Computed values

Crystal; Space group; System; Functional; Remark; Result
Si dangling bond (backed by two Ge and one Si) with added H near the interface of HfO2/SiO2 on Si0.75Ge0.25(001) strained to Si; -; depth 0.6 Å in Si0.75Ge0.25, interface 4 = lower (001) Si0.75Ge0.25 face meeting SiO2; r²SCAN; "one site in one model; shallow levels aren't counted; a lower structure may be missing"; stable charge across the gap of Si0.75Ge0.25 0.00 e
Cu(111) (clean surface); -; ordered monolayer of the phosphonic acid C12H11O3P (R-PO(OH)2 → RPO3H* + ½ H2, R = biphenyl-4-yl), 5.21 molecules/nm², 2 per cell; BEEF-vdW on rev-vdW-DF2 geometries; not checked against measurements; "reaction energy per molecule (from the uncoated surface and the gas, negative if favourable) -0.19 eV; work function of the uncoated surface 4.99 eV"
gas-phase dissociative ionization e⁻ + SiCl3(StBu) → SiCl2(StBu)⁺ + Cl + 2 e⁻; -; -; ωB97M-V//ωB97X-D3(BJ); not checked against measurements; thermochemical threshold energy at 0 K 11.44 eV
CH2C* → CHC* + H* on Ru(10-15); -; -; r²SCAN+rVV10//rev-vdW-DF2; the same calculation in rev-vdW-DF2 missed its lab check; activation barrier from the adsorbed reactant 0.26 eV
indium gallium oxide (amorphous, 1 In per 1 Ga); -; "In atom (bonded to 5 O; to 6 O without the defect; 2.35 Å from the defect) at an O vacancy (charge +2; the missing O was bonded to 2 In and 1 Ga; nearest metals In at 2.1 Å, In at 2.4 Å, Ga at 2.6 Å, Ga at 3.6 Å and In at 3.7 Å)"; LAK on r²SCAN geometries; "such values missed their lab check, which had only other elements; a learned potential made the glass; includes a lasting rearrangement of the glass"; quadrupole coupling C_Q of ¹¹⁵In 206 MHz
GaAs(001)-β2(2×4), clean; -; reaction In(CH3)3(g) → In(CH3)2* + CH3* (dissociative adsorption) at the two atoms of one dimer (bare As and bare As), outermost-layer dimer, 2.55 nm² slab cell; r²SCAN+rVV10; this method missed its lab check on barriers; "activation barrier (from the adsorbed state) 1.14 eV; transition-state energy (relative to the separated reactants) 0.43 eV; reverse barrier 1.98 eV; overall barrier (largest rise from any state to a later one) 1.14 eV"
diamond-cubic Ge; Fd-3m; P on Ge's site next to interstitial H, at the measured lattice, charge 0, C3v symmetry, local vibrational mode: the highest of 4, mainly a stretch of Ge-H; PBEsol; the structure may be metastable in r2SCAN; harmonic wavenumber (64-site cell, one k-point) 1586 cm-1
ordered Hf0.5Zr0.5O2; Pc, no. 7; Cu on the Hf site, spin magnetic moments of 3 and 2 μB in charge states 0 and -1, respectively; HISS; "the same atoms are lower as another defect; the spin is unsure"; "mass-weighted displacement ΔQ between the charge states (0/-1) 3.50 amu^½ Å; largest displacement of an atom between the charge states (0/-1) 0.24 Å"
the gas-phase dissociative ionization e⁻ + YFCl2 → YFCl⁺ + Cl + 2 e⁻; -; -; B2GP-PLYP-D3(BJ)//ωB97X-D3(BJ); not checked against measurements; thermochemical threshold energy at 0 K 11.81 eV
greenockite (CdS); -; Ta on the Cd site; HSE06; -; emission width at 300 K (electron capture at charge +3) 0.36 eV
indium zinc oxide (amorphous, 1 In per 1 Zn); -; "O atom (neighbours Zn at 1.97 Å (which has 4 O), Zn at 2.04 Å (4 O), Zn at 2.07 Å (4 O), In at 2.12 Å (4 O); 3.04 Å from the defect) at an O vacancy (charge +1; the missing O was bonded to 4 In; nearest metals In at 2.1 Å, In at 2.3 Å, In at 2.4 Å, In at 2.4 Å and Zn at 3.3 Å)"; r²SCAN; "not checked against measurements; a learned potential made the glass; it may ionize in a larger cell; this form is never the stable one in HSE06"; "isotropic ¹⁷O hyperfine coupling -51.6 MHz; principal ¹⁷O hyperfine value (smallest in size) -42.5 MHz; principal ¹⁷O hyperfine value (middle in size) -42.7 MHz; principal ¹⁷O hyperfine value (largest in size) -69.5 MHz"
Si-I; -; substitutional Be, charge -1, spin 1/2, about C3v symmetry, nucleus: Si with 3 Si at 2.36 Å and 1 Be at 2.37 Å, with the most spin; PBEsol on HSE06 geometries; probably depends on the cell's size; net spin on the atom (in its Voronoi cell) 0.116 electrons